First-principles data

DFT-PBEsol run on tetragonal cesium silver chloride (Cs2AgCl) in P4/mmm finished: wavenumber of the lowest-lying optical phonon at the Brillouin zone centre (negative if imaginary) = 39.40 1/cm, average ε∞ = 5.196, direction-averaged n(0) = 2.280
DFT-r2SCAN run on orthorhombic Sc4AsSe3 in Cmmm finished: wavenumber of the lowest-lying optical phonon at the Brillouin zone centre (negative if imaginary) = 89.40 1/cm
PET-OMat-S (machine-learned potential) run on hexagonal intermetallic Sc3NiGa2Al3 in P-62m finished: wavenumber of the lowest-lying optical phonon at the Brillouin zone centre (negative if imaginary) = 146.9 1/cm
r²SCAN+D3(BJ) run on trigonal Sn2ZrS4Se2 in P3m1, ε_[11-20] = +1.5%, uniaxial finished: wavenumber of the lowest-lying optical phonon at the Brillouin zone centre (negative if imaginary) = 20.95 1/cm
PET-OMat-S (machine-learned potential) run on orthorhombic tantalum titanium carbide (TaTi3C4) in Cmmm finished: wavenumber of the lowest-lying optical phonon at the Brillouin zone centre (negative if imaginary) = 171.9 1/cm
rVV10 run on OsTlOCl4 in C2/m, +3% biaxial strain in the (100) plane, other dimensions held finished: wavenumber of the lowest-lying optical phonon at the Brillouin zone centre (negative if imaginary) = 32.35 1/cm
DFT-PBEsol run on Cd2Zn5S7 in R3m finished: wavenumber of the lowest-lying optical phonon at the Brillouin zone centre (negative if imaginary) = 29.22 1/cm, average ε∞ = 6.185, average lattice thermal conductivity at 300 K = 9.345 W/mK, phonon thermal conductivity κph in the plane normal to c at 300 K = 10.60 W/mK, κL,c(300 K) = 6.831 W/mK, orientation-averaged phonon thermal conductivity at 300 K for isotopically pure material = 9.919 W/mK
DFT-r2SCAN run on orthorhombic WMoNi2Ge4Si4 in C222 finished: wavenumber of the lowest-lying optical phonon at the Brillouin zone centre (negative if imaginary) = -158.1 1/cm
PET-OMat-S (machine-learned potential) run on tetragonal intermetallic CaRuSn in P4/nmm finished: wavenumber of the lowest-lying optical phonon at the Brillouin zone centre (negative if imaginary) = 93.48 1/cm
DFT-PBEsol run on orthorhombic scandium gallium aluminum nitride (ScGaAl2N4) in Cmmm, ε_[100] = -0.75%, uniaxial finished: wavenumber of the lowest-lying optical phonon at the Brillouin zone centre (negative if imaginary) = 184.2 1/cm
MEAM (force field) run on monoclinic intermetallic Co2Fe3 in C2/m, -2.4% biaxial strain parallel to (001) finished: wavenumber of the lowest-lying optical phonon at the Brillouin zone centre (negative if imaginary) = 106.2 1/cm
DFT-r2SCAN run on tetragonal silver nickel aluminum oxide (AgNi2AlO4) in I-42m, cell parameters taken from AgZn2AlO4 (remark: doubtful: the run may have ended in a false, metastable or unconverged electronic or spin state) finished: wavenumber of the lowest-lying optical phonon at the Brillouin zone centre (negative if imaginary) = -1347 1/cm